DFT results

MnRh₂Ti [P4/mmm, tetragonal], using the TiMnCo₂ cell parameters by GGA-PBEsol -> mean distance to the nearest neighbour 2.491 Å, mean distance from the Rh site to its 14 nearest neighbours 2.656 Å
NOTi₁₀ [P1̄, triclinic], ε = +2% along [001], all other strain components zero by r²SCAN -> mean distance to the nearest neighbour 2.073 Å, shortest distance from Ti to its first shell of neighbours 2.060 Å, longest distance from Ti to its first shell of neighbours 2.112 Å
Al₃Ga₄P₃Sb₄ [R3m, rhombohedral], +1.6% biaxial strain parallel to (0001), zero out-of-plane strain by r²SCAN -> mean distance to the nearest neighbour 2.496 Å, shortest distance from Sb to its first shell of neighbours 2.614 Å, longest distance from Sb to its first shell of neighbours 2.688 Å
Hf4Mn [Ibam], +1% biaxial strain in the (001) plane, other dimensions held by GGA-PBEsol -> mean distance to the nearest neighbour 2.649 Å, shortest distance from Hf to its first shell of neighbours 2.569 Å, longest distance from Hf to its first shell of neighbours 3.476 Å
AlRu₂Ti₃ [P4/mmm, tetragonal], using the Ti₃Cu₂Al cell parameters by r²SCAN -> mean distance to the nearest neighbour 2.648 Å, mean distance from the Ru site to its 12 nearest neighbours 2.684 Å
TiCu2Al [Fm-3m], on the lattice of TiIr2Al by GGA-PBEsol -> mean distance to the nearest neighbour 2.636 Å, mean distance from the Cu site to its 8 nearest neighbours 2.636 Å
Al₂₃Ta₄ [P6₃/mmc, hexagonal], using the V₄Al₂₃ cell parameters by r²SCAN -> mean distance to the nearest neighbour 2.645 Å, mean distance from the Ta site to its 12 nearest neighbours 2.701 Å
IrTa₄Zn₃ [Pmmm, orthorhombic], using the Hf₄IrZn₃ cell parameters by GGA-PBEsol -> mean distance to the nearest neighbour 2.809 Å, mean distance from the Ta site to its first shell of neighbours 2.977 Å
Sb₂Se₆Sn₃ [P3̄1m, trigonal], strained +2.25% in shear between [112̄0] and [0001] by r²SCAN -> mean distance to the nearest neighbour 2.913 Å, shortest distance from Sb to its first shell of neighbours 2.880 Å, longest distance from Sb to its first shell of neighbours 2.911 Å
C₂HfTa [C2/m, monoclinic], using the TaNbC₂ cell parameters by r²SCAN -> mean distance to the nearest neighbour 2.218 Å, mean distance from the Hf site to its 6 nearest neighbours 2.257 Å
MgPb₅Se₃Te₃ [P3m1, trigonal], using the Pb₅CdSe₃Te₃ cell parameters by HSE -> mean distance to the nearest neighbour 3.095 Å, mean distance from the Mg site to its 6 nearest neighbours 2.906 Å
TiWNiAl5 [P2], +3% uniaxial strain along [010], other dimensions held by r²SCAN -> mean distance to the nearest neighbour 2.640 Å, shortest distance from Ni to its first shell of neighbours 2.639 Å, longest distance from Ni to its first shell of neighbours 2.907 Å
InGaAsSb [P3m1], on the lattice of InGaPSb by r²SCAN -> mean distance to the nearest neighbour 2.573 Å, mean distance from the As site to its 4 nearest neighbours 2.554 Å
GdNbO₄ (gadolinium niobate) [I4₁/a, tetragonal], +2.4% biaxial strain parallel to (001), zero out-of-plane strain by GGA-PBEsol -> mean distance to the nearest neighbour 1.966 Å, shortest distance from Nb to its first shell of neighbours 1.879 Å, longest distance from Nb to its first shell of neighbours 1.879 Å
BaCuS₂TeY [Cmcm, orthorhombic], using the BaLaCuS₂Te cell parameters by GGA-PBEsol -> mean distance to the nearest neighbour 2.594 Å, mean distance from the Y site to its 10 nearest neighbours 3.169 Å
DyLi₃ [Fm3̄m, cubic], using the Mg₃Dy cell parameters by GGA-PBEsol -> mean distance to the nearest neighbour 3.149 Å, mean distance from the Li site to its 8 nearest neighbours 3.149 Å
ordered Sc₃P₂Se₀.₅S₀.₅ [C2, monoclinic], using the Sc₆As₄SeS cell parameters by r²SCAN -> mean distance to the nearest neighbour 2.665 Å, mean distance from the P site to its 6 nearest neighbours 2.695 Å
GaGdRh [P6̄2m, hexagonal], using the LaRhGa cell parameters by GGA-PBEsol -> mean distance to the nearest neighbour 2.774 Å, mean distance from the Gd site to its 15 nearest neighbours 3.279 Å
Ag₂Se₂SiTe₂Zn [C2, monoclinic], using the Ag₂CdSiSe₂Te₂ cell parameters by HSE -> mean distance to the nearest neighbour 2.512 Å, mean distance from the Zn site to its 4 nearest neighbours 2.686 Å
AsKNaRb [P6₃mc, hexagonal], using the RbKNaSb cell parameters by r²SCAN -> mean distance to the nearest neighbour 3.456 Å, mean distance from the As site to its 3 nearest neighbours 3.272 Å
AgF₄Ni [P2₁/c, monoclinic], ↑↑↓↓ by GGA-PBEsol -> mean distance to the nearest neighbour 1.953 Å
AlFeSn [I4mm, tetragonal], +2.25% biaxial strain parallel to (001), zero out-of-plane strain by GGA-PBEsol -> mean distance to the nearest neighbour 2.646 Å, shortest distance from Fe to its first shell of neighbours 2.650 Å, longest distance from Fe to its first shell of neighbours 3.350 Å
SrAuAl2Ge [I4mm], on the lattice of SrAuIn2Ge by r²SCAN -> mean distance to the nearest neighbour 2.829 Å, mean distance from the Al site to its 8 nearest neighbours 2.972 Å
Ga4Al3P6As [R3m], +1% biaxial strain in the (10-10) plane, other dimensions held by r²SCAN -> mean distance to the nearest neighbour 2.384 Å, shortest distance from As to its first shell of neighbours 2.417 Å, longest distance from As to its first shell of neighbours 2.472 Å